Simulation summary

## Sc8C3O [R-3m], In substituting for Sc (next to 3 C), 1 in 16
HSE06 results
substitutional energy: 1.87 eV

## CaPd3Si2 [Imm2], Hf atom occupying a Ca lattice site (site 2 of 2), 1 in 6
TM results
electronic DOS in a window of about ±0.4 eV centered on the Fermi energy: 0.426 states/eV per atom